| compound | functional | remark | result |
|---|---|---|---|
| Ga2AsSb(001)–ZrN interface | r²SCAN | - | interface energy 1.28 J/m² |
| F-43m BN(100) on P-4m2 Ga2AsP(001) [zincblende (100)] | r2SCAN+rVV10 with HSE06 band edges | - | valence offset (film less substrate) -0.87 eV; conduction offset (film less substrate) 3.16 eV |
| Pnma PdGe(101) on P41212 SiO2(001) | r2SCAN+rVV10 | - | shortest distance across 1.82 Å; interface dipole -3.02 eV |
| As2Se3(010) (P21/c) covered by Co2Si(001) (Pnma) | r2SCAN+rVV10 with HSE06 band edges | this method failed a lab check: a barrier's change between two metals on one substrate | electron barrier 1.17 eV; hole barrier 0.80 eV |